Computed values

Within r²SCAN, ZnIrAsO6 (P-31c) (at 300 K) is found to have a median velocity of phonons carrying heat along the worst-conducting direction of 1.8 km/s and a median phonon scattering time for heat-carrying modes in the direction of poorest heat conduction of 11 ps.
Within r²SCAN, ZrNb3O6 (R-3) is found to have a Fröhlich coupling constant α for electrons of 2.69, an electron polaron stabilization energy of 202 meV, a dimensionless Fröhlich hole–phonon coupling constant of 1.97, an E_bind of the hole polaron of 147 meV, a polaron effective mass m_p* (holes) of 3.9 mₑ and an average ħω_LO of 72 meV.
LaY(AsO4)2 (I-4) (at 600 K) was studied in r²SCAN, where its lattice contribution to the thermal conductivity along a within one grain of size 100 nm equals 3.0 W/m-K, its lattice thermal conductivity along the b axis within a single 100 nm grain equals 3.0 W/m-K and its κ_L along c in a single 100 nm grain equals 2.1 W/m-K.
Mg2B2O5 (P-1) (at 600 K) was studied in r²SCAN, where its κ_ph equals 5.5 W/m-K, its κ_lat without phonon-isotope scattering equals 5.7 W/m-K, its lattice thermal conductivity κ_L for 100 nm grains equals 4.6 W/m-K, its phonon thermal diffusivity D_ph equals 1.5 mm²/s, its ρc_v equals 3.64 MJ/(m³ K) and its anharmonic phonon linewidth as a percentage of phonon frequency (weighted by heat capacity) equals 3.0.